Computed values

crystal; symmetry; functional; result
AgAl; #51; PBEsol; "electronic density of states near the Fermi level (within about 0.4 eV) 0.218 states/eV per atom; GH 38.76 GPa; polycrystalline Young's modulus (Hill) 103.5 GPa; Voigt-Reuss-Hill Poisson ratio ν_VRH 0.335; longitudinal acoustic velocity (polycrystalline average) 4.740 km s⁻¹; speed of sound (shear waves, polycrystal) 2.362 km s⁻¹"
Sc2RhAu; #123; r2SCAN-L; volume per atom 18.2 A^3/atom